Calculated properties

DyBr2Cl (#12) by r2SCAN+rVV10 (remark: 4f moments left out) -> net magnetic moment per unit area of a freestanding monolayer 0 μB per nm²
RbTaWO6 (Imma) by DD-r2SCANH with spin-orbit coupling -> minimum direct energy gap less the fundamental gap with the dielectric-dependent hybrid DD-r²SCANH 0.16 eV